GGA-PBE run on ZrTi (space group C2/m) finished: mean separation ⟨d⟩ between zirconium and its 12 closest neighbors = 3.078 angstrom, mean separation ⟨d⟩ between titanium and its 12 closest neighbors = 3.061 angstrom